Calculated properties

PBE+D3(BJ) gives ZrSnS4 [P2/m] (at 2 GPa) a d_max from Zr to its first coordination shell of 2.589 Å and a change in cell volume of -4.890 %.